Within ωB97M-V//r2SCAN+rVV10, the reaction Ga* + Cl* + Hhfac(g) → Ga(hfac)* + HCl(g) at a top Ga atom (originally bonded to 3 N and 2 Cl) on GaN(0001), with three Cl for every four top Ga atoms (1.05 nm² supercell) (remark: not checked against measurements; the polar slab has an unscreened field) is found to have a reaction energy of the ligand's uptake of 0.11 eV. A surface Ni atom (bonded to 5 Si, and to Al of the adsorbate; 0.1 Å below the adsorbate-free surface's top heavy atom) beside reacted AlMe2Cl (split into CH3AlCl (on Ni and Si) and CH3 (on Si)) on pristine (010) facet of Pnma NiSi (smallest lattice constant b) (0.89 nm⁻² coverage) was studied in PBEsol ΔSCF on r2SCAN+rVV10 geometries (remark: its lab check passed, but had no case like this; the thin slab distorts; the surface is metastable, as it has a lower form; its calibration, in a metal, may not carry over; other products may be lower), where its core-level Ni 2p3/2 binding energy (from the Fermi level, calibrated to one measured line) equals 853.24 eV. Within harmonic transition-state theory on r2SCAN+rVV10//rev-vdW-DF2, the splitting of Al(CH3)I2* into AlI2* and CH3* on the Al3Ta(110) surface with aluminum as the outermost layer (remark: the same calculation in rev-vdW-DF2 missed its lab check on barriers; the saddle has no imaginary mode on a rigid slab) is found to have a log10 of the forward rate constant in s⁻¹ (200 °C) of 5.6, a log10 of the forward rate constant in s⁻¹ (300 °C) of 6.8, a log10 of the forward rate constant in s⁻¹ (400 °C) of 7.7, a log10 of the backward rate constant in s⁻¹ (300 °C, per site at unit coverages) of 10.9 and a log10 of the reaction probability per collision from the gas (300 °C) of 0.0. The reaction Si-CH3 + NH3 → Si-NH2 + CH4 of one molecule with one Si-CH3 bond in organosilicate glass (SiCOH) with one methyl group to each Si (modelled as Si22C22O33H66) (at one 1.83 Å bond picked as typical, with the attacked Si bonded to 3 O and 1 C, and the leaving C to 3 H and 1 Si at angles of 110°, 111° and 111° to the bond) was studied in r2SCAN on r2SCAN+rVV10 geometries (remark: the same calculation in r2SCAN+rVV10 missed its lab check on reaction energies; the glass is a bond-switching model; the molecule splits at another bond first), where its reaction energy (from the free gas and the empty glass, with the by-product removed to the gas, negative if favourable) equals -0.74 eV. Within transition-state theory on rev-vdW-DF2//r2SCAN+rVV10 (no better than guessing on published processes), the initial uptake of MoCl5 after the inhibitor trimethoxy(phenyl)silane (100 Pa; a layer with a one-molecule gap in each cell wherever it stays) on clean Mo(110) vs. a-Si3N4, σ(NH2) = 4.3 nm⁻², σ(NH) = 4.3 nm⁻² (precursor supplied at 10 Pa) (remark: this method missed its lab check on sticking probabilities; first steps on ideal surfaces, not a film's selectivity; one patch of a glass that a learned potential made; the slab has a lower form; this approach missed its lab check on selectivity; uptake on Mo(110) may be too high; uptake on Si3N4 may be too high) is found to have a log10 of the uptake rate on Mo(110) over that on Si3N4 (250 °C) of 0.0 and a log10 of the uptake rate on Mo(110) over that on Si3N4 (400 °C) of 0.5. Within r2SCAN+rVV10//rev-vdW-DF2, the reaction Nb(CH3)3Cl2(g) + 6 SiH3Cl(g) → NbSi2(s) + 3 SiH2Cl2(g) + SiCl2(g) + 9/2 H2(g) + 3 CH4(g) (remark: this method missed its lab check, putting depositions too far uphill) is found to have an electronic reaction energy of -3.34 eV, a reaction free energy with each gas at 1 bar (200 °C) of -5.42 eV, a reaction free energy with each gas at 1 bar (300 °C) of -5.85 eV and a reaction free energy with each gas at 1 bar (400 °C) of -6.28 eV. Within RPBE, a Si dangling bond (backed by three Si) near the interface of Si2N2O on Si(001) (1.0 Å into the Si from interface 2, total charge 0, reaction: Si• + H2 → Si-H + H) (remark: one path at one site in one model; the released atom ends up bonded, not free; an end point may not be fully relaxed; the same calculation in HSE06 missed its lab check) is found to have a forward barrier of 0.81 eV. Within LAK on r2SCAN geometries, an O atom (bonded to 2 Ga and 1 Zn; 2.91 Å from the defect) at an O vacancy holding one H (charge -1; as H on metal; the missing O was bonded to 2 Ga and 2 Zn; nearest metals Ga at 1.8 Å, Zn at 2.6 Å, Zn at 2.8 Å, Zn at 3.3 Å and Zn at 3.4 Å) in amorphous Ga-Zn oxide (Ga:Zn = 1:2) (remark: such values missed their lab check; a learned potential made the glass; metals trap two of the electrons, and in HSE06 such forms are almost never as stable as charge +1; includes a lasting rearrangement of the glass) is found to have a quadrupole coupling C_Q of ¹⁷O of 4.25 MHz. Within RPBE ΔSCF on r2SCAN+rVV10 geometries, an N atom (in C2CoNO3; bonded to O and Co, and to Ru of the surface) of reacted Co(CO)3(NO) (split into C2CoNO3 (on Al and Ru) and CO (on Ru)) on bare (110) face of RuAl (1.00 nm⁻² coverage) (remark: not checked against measurements; other products may be lower) is found to have a core-level N 1s binding-energy shift (relative to N bonded to O and Co in gaseous Co(CO)3(NO), after adding the adsorbate-free surface's work function) of -3.71 eV. tetragonal (P42/nmc) HfO2 with Te on 12.5% of the cation sites (stress-free, one quasi-random Hf28Te4O64 cell) was studied in r2SCAN+rVV10 (remark: the tetragonal cell is distorted, and is tetragonal only on average), where its mean Bader charge of Te equals 2.48 e, its mean Bader charge of Hf equals 2.73 e and its mean Bader charge of O equals -1.35 e. Within harmonic transition-state theory on RPBE//rev-vdW-DF2, splitting of CH2CCC* into CH2C* + C2* on the mixed cobalt/silicon-terminated CoSi(100) surface is found to have a log10 of the forward rate constant in s⁻¹ (200 °C) of -0.1, a log10 of the forward rate constant in s⁻¹ (300 °C) of 2.3, a log10 of the forward rate constant in s⁻¹ (400 °C) of 3.9 and a log10 of the backward rate constant in s⁻¹ (300 °C, per site at unit coverages) of 7.4. An In atom (bonded to 3 I) of gaseous indium triiodide (InI3) (isolated molecule) was studied in PBEsol ΔSCF on r2SCAN+rVV10 geometries (remark: its lab check passed, but lacked some of these elements), where its core-level In 3d5/2 binding-energy shift (relative to In bonded to 3 C in gaseous InMe3) equals 1.78 eV. Si-Si scission by HF2⁻(aq) (Si model cluster: Si(SiH3)2(OH)-SiH3) (no further explicit waters, etchant at 1 mol/L, associative path) was studied in ωB97M-V/SMD//B3LYP-D4 (remark: this method missed its lab check; with so few waters the separated reactants lie too high, so the etchant seems too reactive), where its Gibbs energy barrier at 25 °C (largest rise from the reactants or any minimum reached first) equals 60.2 kJ/mol, its log10 of the Eyring rate per bond in s⁻¹ (25 °C, 1 mol/L of etchant) equals 2.2 and its log10 of the second-order Eyring rate constant per bond in L mol⁻¹ s⁻¹ (25 °C, dilute limit) equals 2.2. An O atom (bonded to 2 In and 2 Zn; 3.26 Å from the defect) at an O vacancy holding two H (charge 0; as two H on metals; the missing O was bonded to 2 In and 1 Zn; nearest metals In at 2.1 Å, In at 2.1 Å, Zn at 2.2 Å, In at 3.2 Å and Zn at 3.2 Å) in amorphous In-Ga-Zn-O (In:Ga:Zn = 5:1:3) was studied in r²SCAN (remark: such values missed their lab check; a learned potential made the glass), where its quadrupole coupling C_Q of ¹⁷O equals 5.26 MHz and its field-gradient asymmetry η equals 0.13. Within r2SCAN ΔSCF on r2SCAN+rVV10 geometries, an F atom (bonded to S, and to Ru of the surface; one of 2 alike) of intact adsorbed SF4 on bare Ru(0001) (coverage 0.99 per nm²) (remark: not checked against measurements; at best metastable, as a reacted form is lower) is found to have a core-level F 1s binding-energy shift (relative to F bonded to S in gaseous SF4, 1.66 Å from its heavy neighbour, after adding the adsorbate-free surface's work function) of -3.93 eV, an initial-state part of the F 1s shift (relative to F bonded to S in gaseous SF4, 1.66 Å from its heavy neighbour, after adding the adsorbate-free surface's work function) of -0.15 eV and a final-state (screening) part of the F 1s shift (relative to F bonded to S in gaseous SF4, 1.66 Å from its heavy neighbour, after adding the adsorbate-free surface's work function) of -3.78 eV. Within HSE06, Na on Hf's site in monoclinic HfO2 (P21/c) (net spin 1 μB at charge -2 and 0 μB at charge -3) (remark: one charge is never the lowest (negative U); such values missed their lab check) is found to have an effective phonon energy (charge -2, along the -2/-3 configuration coordinate) of 29 meV, a relaxation energy (charge -3, from the geometry of charge -2) of 1.68 eV, a Huang Rhys factor (charge -3, from the geometry of charge -2) of 50, an effective phonon energy (charge -3, along the -2/-3 configuration coordinate) of 30 meV and an emission width at 0 K (electron capture at charge -2) of 0.62 eV. Within rev-vdW-DF2, bond scission in adsorbed N<sub>2</sub>H<sub>4</sub> to give 2 NH<sub>2</sub>* on Mo(321) (remark: not checked against measurements) is found to have a reaction energy (each species adsorbed separately) of -3.47 eV. Bis(acetylacetonato)dioxomolybdenum adsorbed on AlN(0001) with 3/4 ML NH2 and 1/4 ML NH3 on the top-layer Al atoms (surface cell area 1.00 nm²) was studied in r2SCAN+rVV10 (remark: crowded by its periodic images; the polar slab has an unscreened field), where its change in the cell's dipole moment on adsorption (positive if its positive end points outward) equals 0.12 e Å, its zero-point correction to the adsorption energy equals 0.02 eV and its harmonic entropy of adsorption (250 °C, 1 bar) equals -214 J/(mol K). AuGa2 (Fm-3m) (r2SCAN structure) was studied in PBEsol + Boltzmann transport with a constant mean free path (remark: the same calculation in r2SCAN missed its lab check), where its ordinary weak-field Hall coefficient at 295 K (negative if electron-like) equals 0.134 ×10⁻¹⁰ m³/C. Within ωB97M-V without VV10//ωB97X-D3(BJ), gaseous Mo(PMe3) (name: (trimethylphosphine)molybdenum) (remark: a ground state's spin is unsure) is found to have a dipole moment of 5.87 D. The etch step (*Si)(*SiH)2SiH + HF(g) + NH3(g) → (*Si)(*SiH)2SiF + H2(g) + NH3(g) (HF replacing H, with NH3 as the proton's relay) on H-covered Si(110) with one adatom bound to each topmost Si (cell area 1.25 nm²) was studied in HSE06-D3(BJ)//r2SCAN+rVV10 with a ωB97M-V cluster correction (remark: r2SCAN+rVV10 missed its lab check on barriers), where its activation barrier (from the adsorbed state) equals 1.05 eV, its transition-state energy (relative to the separated reactants) equals 0.24 eV and its reverse barrier (from the adsorbed products) equals 1.42 eV. the gas-phase dissociative electron attachment e⁻ + CuCp(NCMe) → Cu(NCMe) + Cp⁻ (NCMe: acetonitrile) was studied in PBE0-D3(BJ)//ωB97X-D3(BJ) (remark: not checked against measurements), where its thermochemical threshold energy at 0 K equals 1.60 eV. The reaction O-H* + Hf(NMe2)4 → O-Hf(NMe2)3* + HNMe2 (Hf(NMe2)4 = tetrakis(dimethylamido)hafnium) at a full inhibitor layer of acetylacetone (enol) (bound by Hacac + OH* → C5H7O2* + H2O; 3.0 per nm²) on hydroxylated monoclinic ZrO2(-111), with 4.5 bridging OH per nm² (1.33 nm² cell, gas at 10 Pa) was studied in transition-state theory on ωB97M-V//r2SCAN+rVV10 (remark: not checked against measurements; a higher saddle may lie on the way; an unconfirmed saddle; with estimated vibrations), where its Arrhenius activation energy of the reaction from the adsorbed state (250 °C) equals 2.57 eV, its log10 of the rate constant of the reaction from the adsorbed state in s⁻¹ (250 °C) equals -17.7, its log10 of the reverse rate constant in s⁻¹ (250 °C) equals 12.3 and its log10 of the reaction probability per collision (250 °C) equals -31.2. the gas-phase reaction Nb((CH3)3CN)(N(CH3)2)3 → Nb(CH3C(CH3)N)(N(CH3)2)3 + CH3 was studied in rev-vdW-DF2//PBE0-D3(BJ) (remark: not checked against measurements), where its reaction enthalpy at 298 K equals 268.9 kJ/mol.